Simulation summary

orthorhombic intermetallic Ti₂Ir₁₃Rh (space group #38), far pair
functional: HSE06
remark: doubtful: it includes the strain energy of another functional's geometry
pair interaction energy E_int (negative values indicate attraction): 0.148 eV

monoclinic intermetallic GdLuNi₄Al₁₀ (space group #12)
functional: r²SCAN
density of states within about 0.4 eV of the Fermi energy: 0.307 states/eV per atom
degree of spin polarisation around EF: 0.22 %
maximum atom-resolved spin moment: 6.835 μ_B

C15 Co₂Ti (space group #227), lead substitutional on cobalt, 1 in 16
functional: PET-OMat-S (machine-learned potential)
ΔE_sub: 2.05 eV

orthorhombic HgZn₃Se₄ (mercury zinc selenide) (space group #31), cadmium substitutional on mercury, 1 in 4
functional: HSEsol
computed widest DOS gap near the Fermi level EF: 1.627 eV
computed E_LUMO − E_HOMO: 1.627 eV

trigonal Zr₁₀Ga₆C (zirconium gallium carbide) (space group #162)
functional: BEEF-vdW
density of states within about 0.4 eV of the Fermi energy: 0.863 states/eV per atom

Ti10AuSb5 (space group C2)
functional: optPBE-vdW
density of states within about 0.4 eV of the Fermi energy: 0.982 states/eV per atom

tetragonal Zn₃CdS₂Se₂ (space group #115), tellurium substitutional on sulfur, 1 in 8
functional: r²SCAN
cell length a: 4.014 Å
unit-cell parameter c: 11.44 Å
average distance from the impurity site to the 4 nearest atoms: 2.672 Å
volume change per atom: 2.301 %

Eu5Pd2 (space group C2/c), (001) surface, 7.6 Å film
functional: GGA-PBEsol
surface energy γ: 0.83 J/m^2

rhombohedral MgHgI₂ (magnesium mercury iodide) (space group #166), (112̄0) slab, 8.2 Å film
functional: GGA-PBEsol
remark: doubtful: the cells may differ in a second way, such as a distortion that only some of them made, so their differences needn't come from the stated change
valence band maximum below the vacuum level: 5.11 eV

Sr2Cu3NiAs4 (space group P-4m2), neutral Ni-on-Cu antisite (4-fold site), 30-atom cell, from the pure elements
functional: GGA-PBEsol
energy of formation: -0.28 eV

orthorhombic TaYN₂O (space group #26), (110) slab, 9.0 Å film
functional: mBEEF
remark: doubtful: it includes the strain energy of another functional's geometry
surface energy γ: 1.84 J/m^2

BaPbO3 (space group Imma), P substituting for O (5-fold site), 1 in 18
functional: GGA-PBEsol
total spin moment per cell: 1 μ_B
maximum atom-resolved spin moment: 0.501 μ_B